First-principles data

VReCl$_{6}$ (#225) | r2SCAN+rVV10 | ρ 3.39 g cm⁻³ | formation energy with respect to competing phases 298 meV atom⁻¹ | atomisation energy per atom 3.60 eV atom⁻¹
Fe3IrO6 (Pc) | r2SCAN | average volume per atom 10.2 Å3/atom
Ba$_{4}$O$_{3}$(OH)$_{2}$ (#164) | r2SCAN+rVV10 | enthalpy of formation -2.40 eV atom⁻¹
USc$_{2}$Zr$_{2}$Pt$_{5}$ (#63) | r2SCAN | average volume per atom 19.5 Å3/atom
I$_{2}$O$_{5}$ (#43) | r2SCAN+D4 | calculated band-gap energy 3.76 eV
Li$_{5}$Pt$_{2}$H$_{12}$ (#166) | r2SCAN | calculated band-gap energy 0.00 eV
WOCl$_{2}$ (#136) | r2SCAN+U (remark: the magnetic order is undecided) | site magnetic moment (max.) 1.23 μB | J$_{s}$ 0.27 T | E(lowest non-FM order) − E(FM) 0.0 meV per magnetic atom
LaRuPH (#129) | r2SCAN | average volume per atom 16.4 Å3/atom
ZrCoSi (#62) | PBE | calculated band-gap energy 0.00 eV
PbGeO4 (I41/a) | r2SCAN | average volume per atom 11.3 Å3/atom
double perovskite Sr$_{2}$YBiO$_{6}$ | PBE | ρ 6.20 g cm⁻³ | formation energy with respect to competing phases -48 meV atom⁻¹ | atomisation energy per atom 5.29 eV atom⁻¹
K$_{2}$P$_{3}$ (#69) | HSEsol | calculated band-gap energy 1.22 eV